DFT results

compound	symmetry	functional	compression modulus [GPa]
rhombohedral Ir3Rb2O8	#166	r2SCAN	74